Computed values

Compound; Space group; measured; Functional; Result
BaIn₂I₆; No. 146; -; r²SCAN+rVV10; "volumetric mass density 4.50 g/cc; energy relative to the most stable decomposition products 58 meV/atom; cohesive energy 2.84 eV per atom"
YZr₄N₆; No. 12; -; DFT-r2SCAN; "volumetric mass density 6.05 g/cc; energy relative to the most stable decomposition products 120 meV/atom; cohesive energy 6.85 eV per atom; DOS at the Fermi level 0.18 per eV per atom"
Cu₂CdSnTe₂S₂; No. 42; -; r²SCAN+rVV10; "volumetric mass density 5.61 g/cc; energy relative to the most stable decomposition products 58 meV/atom; cohesive energy 3.37 eV per atom"
disilver selenide; No. 19; density 8.2 g/cm³ (orthorhombic), cohesive energy 2.91 eV per atom (heats of formation); DFT-r2SCAN; "volumetric mass density 8.12 g/cc; energy relative to the most stable decomposition products -60 meV/atom; cohesive energy 2.89 eV per atom; DOS at the Fermi level 0.02 per eV per atom"